- gas-phase reaction HfCpCl3 + Si(O)(OSiH3)2 → Hf(OSiCl(OSiH3)2)CpCl2, second reactant: a molecular model of a silanone, which is an Si=O; surface modeled: silica: collision theory for hard spheres 5 Å across (remark: not checked against measurements; no saddle was found, and the real rate may be far lower) log10 of an upper bound on the rate constant in cm³ molecule⁻¹ s⁻¹ (100 °C, high-pressure limit) -9.7, log10 of an upper bound on the rate constant in cm³ molecule⁻¹ s⁻¹ (200 °C, high-pressure limit) -9.6, log10 of an upper bound on the rate constant in cm³ molecule⁻¹ s⁻¹ (300 °C, high-pressure limit) -9.6, log10 of an upper bound on the rate constant in cm³ molecule⁻¹ s⁻¹ (400 °C, high-pressure limit) -9.5
- a-InGaZnO4 (low density, 4.75 g/cc), Zn atom (bonded to 4 O; 3.70 Å from the defect) at an O vacancy holding two H (charge +2; as one H on metal and a hydroxyl; the missing O was bonded to 2 In and 1 Zn; nearest metals In at 2.0 Å, Zn at 2.5 Å, Zn at 2.8 Å, Zn at 3.7 Å and Ga at 4.0 Å): LAK on r2SCAN geometries (remark: such values missed their lab check; a learned potential made the glass; includes a lasting rearrangement of the glass) quadrupole coupling C_Q of ⁶⁷Zn -17.1 MHz
- reaction CHC* → CH* + C* on Si-terminated HfSi(210) (axes b < c < a): RPBE//rev-vdW-DF2 (remark: the surface itself rearranges) activation barrier from the adsorbed reactant 1.77 eV
- gas-phase abstraction Al(CH3CH(CH3)O)(CH3)2 + OH → Al(CH3CH(CH2)O)(CH3)2 + H2O: PW6B95-D3(BJ)//ωB97X-D3(BJ) reaction enthalpy at 298 K -61.1 kJ/mol
- monoclinic HfO2 (space group P21/c), W on Hf's site, charge 0, spin 1, about C1 symmetry, nucleus: O with 1 W at 2.02 Å and 2 Hf at 2.06 to 2.15 Å, 2.02 Å from the atom with the most spin: r2SCAN on HSE06 geometries (remark: in a test radical the isotropic part was over 25% off the all-electron value) isotropic ¹⁷O hyperfine coupling a -3.86 MHz, axial ¹⁷O hyperfine coupling b (A∥ = a + 2b) -2.08 MHz
- hexagonal gallium nitride, (B_Ga–V_Ga) defect complex, charge -2, spin 1/2, about C1 symmetry, nucleus: N with 1 B at 1.60 Å and 2 Ga at 1.99 to 2.00 Å, with the most spin: HSE net p spin on the atom (in its PAW sphere) 0.553 electrons
- gaseous GeCp(OH)⁺, doublet, rearranged, cation of: (cyclopentadienyl)(hydroxo)germanium: ωB97X-D3(BJ) Hirshfeld charge on the Ge atom 0.56 e, Hirshfeld spin population on the Ge atom 0.02
- amorphous SiO2 with 4.1 OH/nm², reaction O-[C5H13O2Si]* + MoOCl4 → O-MoCl4(O[C5H13O2Si])* at a full inhibitor layer of trimethoxy(propyl)silane (bound by Si(nPr)(OMe)3 + H* → SiC5H13O2* + CH4O; 2.8 per nm²), less one molecule per cell,, lateral cell area 1.45 nm², under 10 Pa of gas: transition-state theory on HSE06-D3(BJ)//r2SCAN+rVV10 (remark: not checked against measurements; an unconfirmed saddle; one patch of a glass that a learned potential made; the product can fall back, so it assumes a further step that takes 1 s; the slab has a lower form; with estimated vibrations) log10 of the net rate per site in s⁻¹, ignoring competing reactions (250 °C) -17.7, log10 of the net rate per site in s⁻¹, ignoring competing reactions (400 °C) -14.7, log10 of the net rate per site in s⁻¹, ignoring competing reactions (550 °C) -14.6
- the reaction Mo((CH3)3CN)2(N(CH3)2)2* → Mo(CH3C(CH2)(CH3)N)((CH3)3CN)(N(CH3)2)2* + H* on Mo(110) precovered with 4.6 O per nm², 1.75 nm² cell: harmonic transition-state theory on optB88-vdW//rev-vdW-DF2 (remark: the same calculation in rev-vdW-DF2 missed its lab check on clean surfaces' barriers; may be too fast, as any rise to the separated fragments isn't counted) log10 of the forward rate constant in s⁻¹ (200 °C) 0.9, log10 of the forward rate constant in s⁻¹ (300 °C) 2.9, log10 of the forward rate constant in s⁻¹ (400 °C) 4.3, log10 of the reaction probability per collision from the gas (300 °C, if the layer doesn't block it) 0.0
- BBB* -> B2* + B* on γ-TiAl(110) with Al termination: RPBE//rev-vdW-DF2 (remark: not checked against measurements) reaction energy (each species adsorbed separately) 0.84 eV
- ferroelectric lithium niobate (space group R3c), point defect P_Nb: r2SCAN with HSE06 band edges (remark: the host's gap is unsure; the carriers probably lie mostly on the host's atoms) transition level above valence band (+4/+2) 1.61 eV, transition level below conduction band (+4/+2) 3.42 eV, transition level above valence band (+2/0) 1.75 eV, transition level below conduction band (+2/0) 3.28 eV
- the coincidence interface of IrAl(110) with Ta-terminated WC-type TaN(0001), matched at 9:16 surface cells, rotated by 5.9°, TaN strained by -0.4% and -4.2%: r²SCAN (remark: an idealized interface; the partner is strained, as a thick film wouldn't be) shortest Al-N distance across the interface 3.87 Å, shortest Al-Ta distance across the interface 2.74 Å, shortest Ir-N distance across the interface 3.82 Å, shortest Ir-Ta distance across the interface 2.73 Å
- wurtzite-type Al0.67Sc0.33N(0001) capacitor with Nb-terminated NbN(111) electrodes at zero bias, 8 cation layers thick, ordered alloy with minority cations in zigzag chains, rock-salt NbN strained to match the film, abrupt interfaces, single domain: PBEsol in Quantum ESPRESSO on r2SCAN+rVV10 geometries (remark: the same calculation in HSE06 missed its lab check; the electrode is strained by up to 5.0%; a band edge may be pinned at the Fermi level) electron barrier (interface that the polarization points away from) 0.78 eV, electron barrier (interface that the polarization points toward) 0.20 eV, hole barrier (interface that the polarization points away from) 1.86 eV, hole barrier (interface that the polarization points toward) 2.44 eV
- CH3CH2CHCH2 on Ru(10-15): RPBE//rev-vdW-DF2 (remark: the same calculation in rev-vdW-DF2 missed its lab check on binding energies) harmonic free energy of adsorption at 10 Pa (200 °C) 0.42 eV, harmonic free energy of adsorption at 10 Pa (300 °C) 0.69 eV, harmonic free energy of adsorption at 10 Pa (400 °C) 0.96 eV
- gaseous TaHF4⁻, doublet, anion of: tetrafluorohydridotantalum: ωB97X-D3(BJ) Hirshfeld charge on the Ta atom 0.48 e, Hirshfeld charge on the H atom -0.17 e, Hirshfeld charge on each F atom -0.33 e, Hirshfeld spin population on the Ta atom 0.83, Hirshfeld spin population on the H atom 0.04, Hirshfeld spin population on each F atom 0.04
- beta-silicon nitride (space group P63/m), (H_i–O_i) defect complex, charge 0, spin 1/2, about C1 symmetry, nucleus: N with 3 Si at 1.75 to 1.77 Å, 2.16 Å from the atom with the most spin: r2SCAN on HSE06 geometries (remark: this charge is never the stable one; in a test radical the isotropic part was over 25% off the all-electron value) isotropic ¹⁴N hyperfine coupling a 26.3 MHz, axial ¹⁴N hyperfine coupling b (A∥ = a + 2b) 18.2 MHz
- polar Pca2₁ phase of HfO2 with 6.25 cat.% Nd and compensating vacancies on 1.56% of O sites, (001) thin film under +2% epitaxial strain, equal biaxial, one Hf30Nd2O63 SQS supercell, single-domain, Cartesian 1 along the longest lattice vector of the polar cell, 3 along +P with fluorite as the zero of polarization: r2SCAN+rVV10 (remark: not checked against measurements) elastic constant C44 86 GPa, elastic constant C55 63 GPa, elastic constant C66 100 GPa
- single O-for-Co substitution 0.1 Å under the mixed Co–Si termination of CoSi(100), O displaced from the lattice site after relaxation: r2SCAN+rVV10 on rescaled rev-vdW-DF2 geometries (remark: the same calculation in rev-vdW-DF2 missed its lab check on pure metals; the slab may have a lower magnetic state) segregation energy (from the like site 4.3 Å deep, negative if this site is favored) -3.33 eV
- gas-phase reaction Al(iBu)3 + HF → Al(iBu)2F + isobutane: transition-state theory on ωB97M(2)//PBE0-D3(BJ) (remark: not checked against measurements; the reactants first form a complex; the barrier from the reactants' complex may be much higher) log10 of the rate per molecule in s⁻¹ under 100 Pa of the co-reactant (200 °C) 5.1, log10 of the rate per molecule in s⁻¹ under 100 Pa of the co-reactant (300 °C) 4.7, log10 of the rate per molecule in s⁻¹ under 100 Pa of the co-reactant (400 °C) 4.5
- bare, unpassivated (0001) surface of the α polymorph of Al2O3, Cl atom (in Cl4Mo; bonded to Mo; one of 2 alike) of the adsorbed product of the step MoCl5 → MoCl4* + Cl*, adsorbate coverage of 0.73 per nm²: r2SCAN ΔSCF on r2SCAN+rVV10 geometries (remark: not checked against measurements; the product may have lower forms) core-level Cl 2p3/2 binding-energy shift (relative to Cl bonded to H in gaseous HCl) -4.20 eV, initial-state part of the Cl 2p3/2 shift (relative to Cl bonded to H in gaseous HCl) -1.10 eV, final-state (screening) part of the Cl 2p3/2 shift (relative to Cl bonded to H in gaseous HCl) -3.10 eV
- the gas-phase dissociative ionization e⁻ + WHCl3 → WCl3 + H⁺ + 2 e⁻: ωB97M-V//ωB97X-D3(BJ) (remark: not checked against measurements) thermochemical threshold energy at 0 K 16.27 eV
- reaction Mo(Cp)* → Mo(cyclo[CCHCHCHCH])* + H* on Si-terminated tetragonal MoSi2(112): rev-vdW-DF2 C-H distance in the transition state (breaking bond) 1.75 Å, magnitude of the transition state's imaginary frequency (rigid slab) 1021 cm-1, net Bader charge on the adsorbate in the transition state -0.47 e, zero-point correction to the forward barrier -0.18 eV
- diamond cubic Si (space group Fd-3m), interstitial Ir, net spin 1 μB at charge 0 and 0 μB at charge -1: r²SCAN (remark: such energies were too low in their lab check) vertical emission energy if radiative (electron capture at charge 0) 0.21 eV, vertical photoionization energy (electron release from charge -1) 0.50 eV, vertical emission energy if radiative (hole capture at charge -1) 0.27 eV, vertical photoionization energy (hole release from charge 0) 0.56 eV
- Ge-doped monoclinic Hf0.5Zr0.5O2 (P21/c) with 6.25% of cation sites substituted, lattice-matched to the polar phase's (001) plane under +1% biaxial strain, own minimum-energy orientation, cation disorder from a single Hf15Zr15Ge2O64 SQS: r2SCAN+rVV10 mean Bader charge of Ge 2.53 e, mean Bader charge of Hf 2.72 e, mean Bader charge of Zr 2.69 e, mean Bader charge of O -1.35 e
- a single Ir adatom at an A step (with a square microfacet), with Si in every second site of its edge, of Ir(111): transition-state theory on PBEsol with r2SCAN+rVV10's prefactor (remark: the same calculation in r2SCAN+rVV10 missed its lab check on barriers; the added element's arrangement is assumed; the prefactor is assumed, and may be tenfold off; only a scale, as the barrier is under 3 kT) rate per path of descending the step by exchange (25 °C) 7e+11 s⁻¹, rate per path of descending the step by exchange (100 °C) 9.4e+11 s⁻¹, rate per path of descending the step by exchange (250 °C) 1.3e+12 s⁻¹, rate per path of descending the step by exchange (400 °C) 1.6e+12 s⁻¹
- zincblende GeSi (space group F-43m), point defect H_Ge: r²SCAN distance from the H atom to its nearest neighbour, Si (charge -2) 1.49 Å, displacement of the H atom from the lattice site (charge -2) 1.21 Å
- TiNF3(a) → TiF3(a) + N(a) step on the TiN(100) slab with a terminating layer of N and Ti atoms: harmonic transition-state theory on r2SCAN+rVV10//rev-vdW-DF2 (remark: the same calculation in rev-vdW-DF2 missed its lab check on barriers; the saddle has no imaginary mode on a rigid slab) log10 of the forward rate constant in s⁻¹ (200 °C) -17.9, log10 of the forward rate constant in s⁻¹ (300 °C) -12.4, log10 of the forward rate constant in s⁻¹ (400 °C) -8.5, log10 of the backward rate constant in s⁻¹ (300 °C, per site at unit coverages) 12.9
- amorphous phase of In-Ga-Zn-O with 4:2:3 cation stoichiometry, O atom (bonded to 2 In and 2 Ga; 2.98 Å from the defect) at an O vacancy holding one H (charge +1; as H on metal; the missing O was bonded to 3 In and 1 Zn; nearest metals In at 2.1 Å, In at 2.3 Å, Zn at 2.3 Å, In at 2.4 Å and Zn at 3.2 Å): HSE06 on r2SCAN geometries (remark: such values missed their lab check; a learned potential made the glass) quadrupole coupling C_Q of ¹⁷O 3.15 MHz
- Ru monomer on W(110) with a quarter of the first-layer atoms replaced by Ni: r2SCAN+rVV10 (remark: this method missed its lab check on metal adatoms; the added element's arrangement is assumed) adsorption energy from the free atom (negative if bound) -6.621 eV
- magnesium aluminate spinel, point defect As_Al: r2SCAN with HSE06 band edges (remark: the host's gap may be too narrow) transition level above valence band (+2/0) 3.58 eV, transition level below conduction band (+2/0) 3.60 eV, transition level above valence band (0/-2) 6.12 eV, transition level below conduction band (0/-2) 1.07 eV
- monoclinic (P21/c) Hf0.5Zr0.5O2 with La on 6.25% and Al on 6.25% of cation sites and compensating vacancies on 3.12% of O sites, zero stress, one Hf14Zr14La2Al2O62 special quasirandom structure (SQS): HSE (remark: not checked against measurements) shortest edge of the pseudocubic cell 5.145 Å, middle edge of the pseudocubic cell 5.195 Å, longest edge of the pseudocubic cell 5.312 Å
- one additional Ga atom in an amorphous borosilicate network with four B atoms per 15 Si atoms, charge +1 e, most stable site in each amorphous cell, cell-averaged: r²SCAN (remark: this method missed its lab check; the glass is a bond-switching model) distance from Ga to its nearest atom 2.50 Å